Calculated properties

| Crystal | Space group | Functional | Remark | Result |
|---|---|---|---|---|
| pyrochlore Pb2Ta2O7 | Fd-3m | MACE-MPA-0 (machine-learned potential) | - | polycrystalline longitudinal sound velocity 5.408 km/s; transverse sound velocity vt of the polycrystalline aggregate 2.887 km/s; Debye temperature (elastic) 395.3 K |
| MoTlO4 (molybdenum thallium oxide) | Cmmm | DFT (LDA) | - | density of states N(E) averaged over approximately EF ± 0.2 eV 0.271 states/eV per atom; spin polarisation near the Fermi level 20.28 %; max. atomic spin moment ms 0.611 Bohr magnetons |
| MgZrSi2O7 | C2 | vdW-DF | doubtful: it includes the strain energy of another functional's geometry | E_f -3.05 eV per atom |
| Hf4TiAl3 intermetallic | Fmmm | r²SCAN+rVV10 | - | density of states N(E) averaged over approximately EF ± 0.2 eV 0.940 states/eV per atom |